Calculated properties

According to PBE linear response, mean field, Rh₂CoGa (Fm-3m, No. 225) (transition: Curie) has a Curie temperature TC in the mean-field approximation (linear-response method) of 780 K.
According to PBE linear response, mean field, Mo₇Mn (Im-3m, No. 229) (transition: Curie) has a Curie temperature TC in the mean-field approximation (linear-response method) of 432 K.
At the PBE linear response, mean field level, VMnCo₃Al (P3m1, No. 156) (transition: Curie) shows a Curie temperature TC in the mean-field approximation (linear-response method) of 1128 K.